PET-MAD-S 1.6 (machine-learned potential) gives trigonal ZnCd2Se2Te [P3m1] a Voigt–Reuss–Hill shear modulus of 18.15 GPa, an E_Hill of 48.27 GPa, a C11 of 75.74 GPa, a C12 of 34.44 GPa, a C13 of 30.29 GPa and a C33 of 82.95 GPa.
PET-OMAD-S (machine-learned potential) predicts that rhombohedral AuBiS2 (gold bismuth sulfide) [R-3m] has a Voigt–Reuss–Hill shear modulus of 7.08 GPa, an E_Hill of 20.27 GPa, a C11 of 49.31 GPa, a C12 of 33.57 GPa, a C13 of 55.06 GPa and a C33 of 154.5 GPa.